compound; case; theory; remark; trap energy E_T − E_V for the +1/0 transition, with E_V of 4H-SiC [eV]; trap energy E_T − E_V for the 0/-1 transition, with E_V of 4H-SiC [eV]
Si vacancy near the interface of SiO2 on 4H-SiC(11-20); interface 2, 2.2 Å deep in SiC (4H polytype), site with C coordination number 4; TASK; "one site in one model; a metastable level in HSE06; the defect moves or rebonds away from this site; includes a wider rearrangement of the stack; the same calculation in HSE06 missed its lab check"; 2.20; 2.11